Simulation summary

1. CaNb4Se8 (C2/m): HSE06 largest magnitude of the magnetisation integrated over one Nb-centred atomic sphere 0.46 μ_B
2. monoclinic MgSiF6·6H2O (No. 14): r2SCAN with spin–orbit coupling SOC-induced valence-band spin splitting 0.00 meV, spin-splitting parameter α of the valence band 0.00 eV Å, SOC-induced conduction-band spin splitting 0.00 meV, SOC-induced spin-splitting parameter α (conduction band) 0.00 eV Å
3. C20H16F2Ge (Cc): r2SCAN+rVV10 average Bader charge of Ge 1.60 e, average Bader charge of C -0.06 e, average Bader charge of H 0.06 e, average Bader charge of F -0.69 e
4. Nb2PTe2 (R-3m): r2SCAN+rVV10 5p-projected electron count per Te site in the occupied bands 4.2, tellurium 5p band centre (filled states only, Fermi level at zero) -3.12 eV
5. orthorhombic NiPd3 (No. 63): r2SCAN ρ_calc 11.1 g cm⁻³
6. GdNiGe2 (Cmcm): r2SCAN ρλ figure of merit along the worst transport axis 26.3 ×10⁻¹⁶ Ω m²
7. letovicite (N3H13S2O8): r2SCAN+rVV10 average QTAIM atomic volume of N 14.9 Å³, average QTAIM atomic volume of H 2.4 Å³, average QTAIM atomic volume of S 3.6 Å³, average QTAIM atomic volume of O 16.4 Å³
8. monoclinic GeSiS3 (No. 14): r2SCAN with spin–orbit coupling SOC-induced valence-band spin splitting 0.00 meV, spin-splitting parameter α of the valence band 0.00 eV Å, SOC-induced conduction-band spin splitting 0.00 meV, SOC-induced spin-splitting parameter α (conduction band) 0.00 eV Å
9. tetragonal CsTlI2 (No. 123): r2SCAN shifted to the HSE06 gap with spin–orbit coupling ordinary refractive index at 589 nm 2.31, refractive index along the c axis at 589 nm 2.29
10. PaIrAl (P-62m): r2SCAN ρλ figure of merit along the worst transport axis 48.3 ×10⁻¹⁶ Ω m²
11. cubic Cu13Ge3WS16 (No. 218): HSE06 calculated electronic band gap 0.00 eV
12. KFeTc2O8 (C2/m): r2SCAN+U 3p-projected electron count per K site in the occupied bands 6.0, potassium 3p band centre (filled states only, Fermi level at zero) -14.13 eV, 3d-projected electron count per Fe site in the occupied bands 6.1, iron 3d band centre (filled states only, Fermi level at zero) -4.64 eV, 4d-projected electron count per Tc site in the occupied bands 4.3, technetium 4d band centre (filled states only, Fermi level at zero) -7.31 eV
13. triclinic Tl2BeSnF6 (No. 1): r2SCAN ΔHf -2.54 eV atom⁻¹
14. ThSnCl6 (P-31c): HSE06 calculated direct gap Eg^dir 4.23 eV, calculated band gap including spin-orbit coupling 3.87 eV, calculated minimum vertical band gap in the presence of SOC 4.05 eV
15. triclinic Tl2U3O8(TeO3)2 (No. 2): r2SCAN splitting of the top two valence bands 0.17 eV
16. trigonal CaFeTeO6 (No. 163): r2SCAN+U magnetization M 0.44 μB per atom
17. triclinic CuCoBrCl3 (No. 1): r2SCAN+U+rVV10 effective valence band density of states (300 K) 1.3e+20 cm⁻³, splitting between the top valence band and the next same-spin band 0.18 eV, depth of the opposite-spin valence-band top below the VBM 0.06 eV
18. orthorhombic BaAg2SiTe2S2 (No. 42): r2SCAN+rVV10 volume 26.9 A^3/atom
19. tetragonal Ca2Rh4SnSb3 (No. 115): r2SCAN shear modulus 31.0 GPa, Young's modulus 84.9 GPa, Poisson ratio (ν) 0.37, ρ_calc 7.69 g cm⁻³, B 108 GPa, universal anisotropic index 0.12
20. tetragonal Ru5CuSi4 (No. 123): r2SCAN (remark: metallic, and in good metals electrons carry most of the heat) Pugh's ratio B/G 2.53, longitudinal wave speed cL 6.56 km s⁻¹, S-wave velocity VS 3.34 km s⁻¹, vm 3.74 km s⁻¹, Debye characteristic temperature 481 K, glass limit of κ_lat 1.4 W/m-K
21. hexagonal BABF (No. 176): r2SCAN shear modulus 44.1 GPa, Young's modulus 111 GPa, Poisson ratio (ν) 0.26, ρ_calc 4.47 g cm⁻³, B 74.5 GPa, universal anisotropic index 0.23
22. orthorhombic Ba2ThS4 (No. 55): r2SCAN with spin–orbit coupling bandgap (r2SCAN, SOC included) 2.77 eV
23. orthorhombic Hf2ZrSnN (No. 63): r2SCAN ΔHf -1.05 eV atom⁻¹
24. orthorhombic YMg6Hf (No. 65): r2SCAN 4d-projected electron count per Y site in the occupied bands 2.9, yttrium 4d band centre (filled states only, Fermi level at zero) -1.12 eV, 5d-projected electron count per Hf site in the occupied bands 3.8, hafnium 5d band centre (filled states only, Fermi level at zero) -1.01 eV